| compound | space group | functional | remark | CBM effective mass [m₀] |
|---|---|---|---|---|
| Mg$_{2}$Cd$_{4}$ZnHgTe$_{8}$ | Imm2 | PBE+D3(BJ) | - | 0.06 |
| SnGe$_{2}$O$_{6}$ | C2 | optB86b-vdW | - | 0.48 |
| LaGaTe$_{3}$ | P3m1 | PBE+D3(BJ) | doubtful | 0.78 |
| ordered Rb$_{2}$Se$_{0.25}$S$_{0.75}$ | Pm-3m | GGA-PBE | - | 0.34 |